Calculated properties

With r2SCAN, we obtain for YSbO3 [R3m] an energy of formation of -2.7 eV per atom.

Calculations on BrCl₃Se₂Sr₄ [Cm] with PBEsol+D3(BJ) (remark: doubtful: it includes the strain energy of another functional's geometry) yield an energy of formation of -2.4 eV per atom.

With RPA@r2SCAN, we obtain for AsISe [P2₁/m] an energy of formation of -0.2 eV per atom.

Calculations on 4H-ZnS [P63mc] with HSE06 yield a calculated band gap of 3.4 eV. When ZnS (P63mc) is measured, the band gap is 3.85 eV (4H).

With GFN1-xTB (tight binding), we obtain for CGeSi₂ [Cm] a volume of 16 Å³ per atom.

With PBEsol, we obtain for As₂KTa [I-42d] a hole mass (harmonic mean over directions) of 0.532 m_e.

Calculations on CdCu₄O₆Sr [Pmm2] with HSE06 yield a volume of 13 Å³ per atom.

With PBEsol, we obtain for BaHgSe2 [Amm2] a mean electron mass of 0.40 electron masses.

Calculations on AgP₃Si₂ [Imm2] with PET-OMat-S+D3(BJ) (machine-learned potential) yield a bulk modulus of 91 GPa.

With r2SCAN+D3(BJ)-ATM, we obtain for H₂HfSSe [C2/m] a volume of 20 Å³ per atom.

Calculations on BrCaClI₂Rb₂ [Immm] with PBEsol yield a volume of 39 Å³ per atom.

With HSE06, we obtain for AgCuHgS₄Sn [I-4] (biaxial ε_∥ = +0.5%, (100) plane) a calculated smallest direct gap of 0.817 eV, an energy relative to the unstrained cell of 0.205 meV/atom and a mean in-plane stress, positive in tension of 0.306 GPa.